* Mn4RhCo3 in I4/mmm, neutral Co-on-Rh antisite, 32-atom cell: LDA density of states N(E) averaged over approximately E_F ± 0.4 eV 0.956 states/eV per atom, degree of spin polarisation around E_F 58.63 %, cell spin magnetic moment 63.04 μB, maximum atom-resolved spin moment 2.759 μB
* LaCuIrGe₂ in No. 119: r²SCAN+rVV10 density of states N(E) averaged over approximately E_F ± 0.4 eV 0.597 states/eV per atom
* Sc₂Fe₃Si in No. 194: GGA-PBEsol density of states N(E) averaged over approximately E_F ± 0.4 eV 0.797 states/eV per atom, degree of spin polarisation around E_F -5.00 %, maximum atom-resolved spin moment 1.438 μB
* Mg₂Rh₅GaB₂ in No. 127, Pb_Ga center, 1 in every 4 substituted: GGA-PBEsol density of states N(E) averaged over approximately E_F ± 0.4 eV 0.271 states/eV per atom
* Ni₃₁Si₁₂ in No. 150, Vac_Ni[0] center (site 2 of 8), periodic cell with 43 atoms: r²SCAN density of states N(E) averaged over approximately E_F ± 0.4 eV 0.647 states/eV per atom
* CaMg₂LaAg₄ in No. 166, Vac_Ag[0] center (14-fold site), periodic cell with 32 atoms: r²SCAN+D4 density of states N(E) averaged over approximately E_F ± 0.4 eV 0.556 states/eV per atom
* Sc2HfNiCu2Al3 in Cm: r²SCAN density of states N(E) averaged over approximately E_F ± 0.4 eV 0.493 states/eV per atom
* CsF₂ in No. 139: HSE06 density of states N(E) averaged over approximately E_F ± 0.4 eV 0.425 states/eV per atom
* EuRhAl₄Si₂ in No. 123: GGA-PBEsol density of states N(E) averaged over approximately E_F ± 0.4 eV 0.539 states/eV per atom, degree of spin polarisation around E_F 52.80 %, maximum atom-resolved spin moment 6.736 μB
* Ir in No. 139, As_Ir center, 1 in every 36 substituted: r²SCAN density of states N(E) averaged over approximately E_F ± 0.4 eV 0.916 states/eV per atom
* paramontroseite VO₂, Sn_V center, 1 in every 8 substituted: r²SCAN density of states N(E) averaged over approximately E_F ± 0.4 eV 0.372 states/eV per atom, degree of spin polarisation around E_F 99.51 %, cell spin magnetic moment 7 μB, maximum atom-resolved spin moment 1.101 μB
* Ba₂CuAuO₄ in No. 123: GGA-PBEsol density of states N(E) averaged over approximately E_F ± 0.4 eV 0.670 states/eV per atom, degree of spin polarisation around E_F -14.01 %, maximum atom-resolved spin moment 0.146 μB